Simulation summary

magnesium fluoride (space group #141) by r2SCAN => mean Mg Bader volume 4.5 Å3, mean F Bader volume 15.7 Å3
Sr2Au3Zn6 (space group P-62m) by r2SCAN => mean Sr Bader volume 18.6 Å3, mean Au Bader volume 28.4 Å3, mean Zn Bader volume 17.3 Å3
BaMg2PtSi (space group #107) by r2SCAN => mean Ba Bader volume 26.4 Å3, mean Mg Bader volume 7.5 Å3, mean Pt Bader volume 40.0 Å3, mean Si Bader volume 35.9 Å3
Ca2Cu2Sn3 (space group #12) by r2SCAN => mean Ca Bader volume 15.1 Å3, mean Cu Bader volume 20.1 Å3, mean Sn Bader volume 29.8 Å3
Sr3C3Te (space group #187) by r2SCAN => mean Sr Bader volume 20.2 Å3, mean C Bader volume 19.5 Å3, mean Te Bader volume 50.6 Å3
MgPaPuO6 (space group P-31c) by r²SCAN+U => mean Mg Bader volume 4.7 Å3, mean Pa Bader volume 15.9 Å3, mean Pu Bader volume 14.6 Å3, mean O Bader volume 14.2 Å3
Na3Sc3RuO8 (space group #166) by r2SCAN => mean Na Bader volume 8.1 Å3, mean Sc Bader volume 8.4 Å3, mean Ru Bader volume 11.2 Å3, mean O Bader volume 15.2 Å3
Co6NiPt5 (space group #71) by r2SCAN => mean Co Bader volume 10.1 Å3, mean Ni Bader volume 10.8 Å3, mean Pt Bader volume 16.8 Å3
KCdBr2F (space group #11) by r²SCAN+rVV10 => mean K Bader volume 20.5 Å3, mean Cd Bader volume 16.5 Å3, mean Br Bader volume 37.9 Å3, mean F Bader volume 16.4 Å3
Na2MnIr2S6 (space group #12) by r2SCAN => mean Na Bader volume 9.5 Å3, mean Mn Bader volume 9.5 Å3, mean Ir Bader volume 15.8 Å3, mean S Bader volume 25.1 Å3
Li3NiOF3 (space group #123) by r²SCAN+U => mean Li Bader volume 2.8 Å3, mean Ni Bader volume 8.5 Å3, mean O Bader volume 11.7 Å3, mean F Bader volume 13.0 Å3
Sn4SbAsSe2 (space group #10) by r²SCAN+rVV10 => mean Sn Bader volume 23.3 Å3, mean Sb Bader volume 30.8 Å3, mean As Bader volume 27.3 Å3, mean Se Bader volume 28.9 Å3
Ta2Mn (space group #63) by r2SCAN => mean Ta Bader volume 16.0 Å3, mean Mn Bader volume 14.4 Å3
Pt12ZnSn3 (space group #123) by r2SCAN => mean Pt Bader volume 17.0 Å3, mean Zn Bader volume 9.9 Å3, mean Sn Bader volume 13.4 Å3
MnTiNbSe4 (space group P1) by r2SCAN => mean Mn Bader volume 12.0 Å3, mean Ti Bader volume 10.4 Å3, mean Nb Bader volume 14.5 Å3, mean Se Bader volume 26.8 Å3
C2H6N8O5 (space group #2) by r²SCAN+rVV10 => mean C Bader volume 10.7 Å3, mean H Bader volume 3.0 Å3, mean O Bader volume 15.2 Å3, mean N Bader volume 9.8 Å3
BaSrTi2N4 (space group #99) by r2SCAN => mean Ba Bader volume 23.7 Å3, mean Sr Bader volume 18.2 Å3, mean Ti Bader volume 8.0 Å3, mean N Bader volume 16.1 Å3
V3NiC (space group P21/m) by r2SCAN => mean V Bader volume 10.6 Å3, mean Ni Bader volume 14.4 Å3, mean C Bader volume 10.5 Å3
La4CuTe3 (space group #13) by r²SCAN+rVV10 => mean La Bader volume 25.1 Å3, mean Cu Bader volume 33.3 Å3, mean Te Bader volume 42.0 Å3
Ta4AuC2S (space group #187) by r2SCAN => mean Ta Bader volume 12.4 Å3, mean Au Bader volume 23.2 Å3, mean C Bader volume 11.3 Å3, mean S Bader volume 17.9 Å3
KInSe2 (space group #15) by r²SCAN+rVV10 => mean K Bader volume 22.5 Å3, mean In Bader volume 20.6 Å3, mean Se Bader volume 40.9 Å3
Au4SnSb (space group #216) by r2SCAN => mean Au Bader volume 19.7 Å3, mean Sn Bader volume 21.8 Å3, mean Sb Bader volume 24.4 Å3
helium (space group #225) by r²SCAN+rVV10 => mean He Bader volume 10.1 Å3
ThHfN2Se (space group #11) by r2SCAN => mean Th Bader volume 20.1 Å3, mean Hf Bader volume 13.0 Å3, mean N Bader volume 15.4 Å3, mean Se Bader volume 38.0 Å3
C4H4CuN3O3 (space group Pnma) by r²SCAN+rVV10 => mean Cu Bader volume 13.5 Å3, mean C Bader volume 9.6 Å3, mean O Bader volume 14.9 Å3, mean N Bader volume 10.2 Å3, mean H Bader volume 5.3 Å3
Hf4AlC2Sb (space group #187) by r2SCAN => mean Hf Bader volume 13.9 Å3, mean Al Bader volume 24.6 Å3, mean C Bader volume 14.2 Å3, mean Sb Bader volume 26.8 Å3
Ra2MgUO6 (space group #225) by r2SCAN => mean Ra Bader volume 25.1 Å3, mean Mg Bader volume 5.0 Å3, mean U Bader volume 13.6 Å3, mean O Bader volume 14.1 Å3
Y4Mg3Cu2 (space group #12) by r2SCAN => mean Y Bader volume 22.9 Å3, mean Mg Bader volume 17.3 Å3, mean Cu Bader volume 38.0 Å3
VPd12Au3 (space group #123) by r2SCAN => mean V Bader volume 9.9 Å3, mean Pd Bader volume 15.2 Å3, mean Au Bader volume 17.2 Å3
MgZr4(PO4)6 (space group #7) by r2SCAN => mean Mg Bader volume 5.3 Å3, mean Zr Bader volume 10.2 Å3, mean P Bader volume 2.8 Å3, mean O Bader volume 17.2 Å3
Nb6Mn5Fe (space group #71) by r2SCAN => mean Nb Bader volume 14.3 Å3, mean Mn Bader volume 14.2 Å3, mean Fe Bader volume 14.1 Å3
MgTaTeO6 (space group #163) by r2SCAN => mean Mg Bader volume 5.3 Å3, mean Ta Bader volume 9.2 Å3, mean Te Bader volume 10.9 Å3, mean O Bader volume 13.8 Å3